r2SCAN+rVV10 predicts that a (001)-oriented MgCdSiS4 surface (I-4, #82) has a surface energy σ of 0.63 J/m^2.
r2SCAN gives TiSiSe (P4/nmm, #129) a rigidity modulus of 45 GPa and an elastic modulus of 104 GPa.
r2SCAN predicts that a (10-17)-oriented ScTaMnCo3 surface (R3m, #160) has a surface energy σ of 2.41 J/m^2.
r2SCAN+rVV10 gives Mg5N3 (Cmcm, #63) an atomic volume of 13.8 Å³/atom.
r2SCAN gives RbZr2Ir3Pd2Al2As2 (P6_3/mmc, #194) a mass density of 9.21 g cm⁻³, an energy relative to the most stable decomposition products of 29 meV atom⁻¹, a crystal binding energy relative to isolated atoms of 5.47 eV/atom and a D(E_F) of 0.27 per eV per atom.
a search for surface states (r2SCAN) gives Mg4InSbTe4 (Cm, #8) (remark: may differ on a face or cut of like energy) a calculated extent of unoccupied surface states into the band gap of 0.00 eV, a calculated energy by which filled surface states extend into the bandgap of 0.04 eV and a calculated combined extension of occupied and unoccupied surface states into the gap of 0.04 eV.
r2SCAN gives Hf12Si13 (P2/m) a weighted surface energy γ̄ (Wulff shape) of 1.25 J/m^2, an area fraction of the dominant facet family in the Wulff shape of 47 %, a Wulff shape flatness of 1.8, a degree of elongation of the equilibrium particle shape of 1.04, a sphericity of the Wulff shape of 0.80 and a formation energy E_f of 5 nm NPs of -0.580 eV/atom.
r2SCAN+rVV10 predicts that LaReO4(CO3) (P2_1, #4) has a rigidity modulus of 25 GPa and an elastic modulus of 65 GPa.
HSE06 predicts that NaY15In15AsO48 (P1, #1) has an E_form of -2.54 eV/atom.
r2SCAN+rVV10 predicts that CsY10Ni8Bi8Te4 (Pm) has a mass density of 7.25 g cm⁻³, an energy relative to the most stable decomposition products of 23 meV atom⁻¹, a crystal binding energy relative to isolated atoms of 4.62 eV/atom and a D(E_F) of 0.10 per eV per atom.
HSE06 predicts that Bi3Mn2SbSeS7 (Cm, #8) has a calculated energy gap of 1.80 eV.
r2SCAN gives the (011) surface of SnO(SO4) (Pnma, #62) a surface energy σ of 0.41 J/m^2.
r2SCAN predicts that a (01-18)-oriented Ca16Bi12Sc15TaS20 surface (R3m, #160) has a r2SCAN-calculated energy of nondissociative adsorption of H2 of -0.42 eV.
r2SCAN gives LaIr2Ga2 (P4/nmm) an E_form of -0.82 eV/atom.
PBEsol gives YPa3N4 (P4/nmm, #129) a net spin moment of 0.00 μB per atom.
r2SCAN gives a (001)-oriented Li2MgPd2 surface (I4/mmm, #139) an E_vac − E_F of 2.82 eV.
r2SCAN gives Th6Zn3Ga2Al2Si7 (P3m1, #156) an E_form of -0.56 eV/atom.
r2SCANh predicts that HfNiGe (F-43m) has a net spin moment of 0.00 μB per atom.
r2SCAN+U+rVV10 predicts that RbGd2CuO4 (P-3m1, #164) has a max. atomic moment of 6.85 μ_B, a μ_0M of 0.00 T and an energy advantage of parallel spin alignment over the best alternative arrangement of -4.7 meV per magnetic atom.
r2SCAN predicts that LiSi3CN3 (Cmc2_1, #36) has an electron effective mass of 0.49 mₑ.
r2SCAN predicts that Pd3PtGa2Al3 (R3m, #160) has an incompressibility of 152 GPa.
vdW-DF-cx predicts that LiAg3Ti2O6 (C2/m, #12) has an E_form of -1.95 eV/atom.
r2SCAN gives the (11-1) surface of La2CrRuO6 (P21/c) a surface energy σ of 1.59 J/m^2.
r2SCAN predicts that Co18Ni14IrCu11 (R3m, #160) has an E_form of 0.01 eV/atom.